DFT results

| crystal | space group | system | method | remark | specific surface energy [J/m²] |
|---|---|---|---|---|---|
| (11-20)-oriented AuLaSi surface | No. 187 | slab thickness = 4.3 Å | r2SCAN meta-GGA | - | 1.3 |
| (001)-oriented Mn4NbP2 surface | No. 136 | slab thickness = 7.2 Å | r2SCAN meta-GGA | - | 2.9 |
| (10-10)-oriented Ga3CoZr2 surface | No. 194 | slab thickness = 9.0 Å | HSE06 hybrid DFT | doubtful: it includes the strain energy of another functional's geometry | 1.6 |
| (0001)-oriented Ru3Ta surface | No. 194 | slab thickness = 8.7 Å | r2SCAN+D3(BJ)-ATM | - | 2.6 |
| (100)-oriented GaCu7Si2 surface | No. 139 | slab thickness = 7.9 Å | BEEF-vdW | doubtful: it includes the strain energy of another functional's geometry | 1.1 |
| KCN | Pmmn | (001) surface, 5.3 Å film | DFT-LDA | - | 0.4 |
| shcherbinaite (vanadium pentoxide) | - | (100) slab, slab thickness = 5.3 Å | r2SCAN+D3(BJ) | - | 0.5 |
| (110)-oriented MoYRa2O6 surface | No. 225 | slab thickness = 6.0 Å | HISS | doubtful: it includes the strain energy of another functional's geometry | 1.2 |